Computed values

DFT (r2SCAN) predicts that the Mössbauer hyperfine parameters of 193Ir in IrLa₂Rb₂O₇ in R3̄c has an Ir Mössbauer ΔEQ of 0.92 mm/s, a Vzz(Ir) of 5.97 ×10²¹ V/m² and a quadrupole asymmetry parameter for iridium of 0.03.

DFT (r2SCAN) gives the Mössbauer hyperfine parameters of 197Au in AlAuZr in P6₃mc an Au Mössbauer ΔEQ of 0.79 mm/s, a Vzz(Au) of 7.44 ×10²¹ V/m² and a quadrupole asymmetry parameter for gold of 0.00.

DFT (r2SCAN) predicts that the Mössbauer hyperfine parameters of 193Ir in IrAgTeO₆ in P3̄1c has an Ir Mössbauer ΔEQ of -2.51 mm/s, a Vzz(Ir) of -16.3 ×10²¹ V/m² and a quadrupole asymmetry parameter for iridium of 0.01.

DFT (r2SCAN) predicts that the Mössbauer hyperfine parameters of 197Au in AuAg₂Mg₄ in R3̄m has an Au Mössbauer ΔEQ of -0.02 mm/s.

DFT (r2SCAN) gives the Mössbauer hyperfine parameters of 193Ir in IrMo₂B₂ in Immm an Ir Mössbauer ΔEQ of -0.75 mm/s, a Vzz(Ir) of -4.74 ×10²¹ V/m² and a quadrupole asymmetry parameter for iridium of 0.37.

DFT (r2SCAN) predicts that the Mössbauer hyperfine parameters of 193Ir in In₄IrLa in Cmcm has an Ir Mössbauer ΔEQ of 1.20 mm/s, a Vzz(Ir) of 7.49 ×10²¹ V/m² and a quadrupole asymmetry parameter for iridium of 0.51.

DFT (r2SCAN) gives the Mössbauer hyperfine parameters of 197Au in Tl₂Au₂Rb in C2/m an Au Mössbauer ΔEQ of 2.25 mm/s, a Vzz(Au) of 21.1 ×10²¹ V/m² and a quadrupole asymmetry parameter for gold of 0.19.

DFT (r2SCAN) gives the 193Ir Mössbauer spectrum of IrZn8 in I4/mmm an Ir Mössbauer ΔEQ of 0.81 mm/s, a Vzz(Ir) of 5.24 ×10²¹ V/m² and a quadrupole asymmetry parameter for iridium of 0.00.

DFT (r2SCAN) predicts that the Mössbauer hyperfine parameters of 193Ir in IrCrO₄ in Cmmm has an Ir Mössbauer ΔEQ of -2.98 mm/s, a Vzz(Ir) of -19.3 ×10²¹ V/m² and a quadrupole asymmetry parameter for iridium of 0.05.

DFT (r2SCAN) gives the Mössbauer hyperfine parameters of 193Ir in Ir₂ZrMg in P4/mmm an Ir Mössbauer ΔEQ of 2.38 mm/s, a Vzz(Ir) of 14.7 ×10²¹ V/m² and a quadrupole asymmetry parameter for iridium of 0.57.

r2SCAN+rVV10 predicts that the Mössbauer hyperfine parameters of 197Au in GaAuSe₂ in C2 has an Au Mössbauer ΔEQ of -4.46 mm/s, a Vzz(Au) of -39.8 ×10²¹ V/m² and a quadrupole asymmetry parameter for gold of 0.60.

DFT (r2SCAN) gives the 193Ir Mössbauer spectrum of Bi2PdIrO8 in P2/m an Ir Mössbauer ΔEQ of 1.69 mm/s, a Vzz(Ir) of 10.7 ×10²¹ V/m² and a quadrupole asymmetry parameter for iridium of 0.41.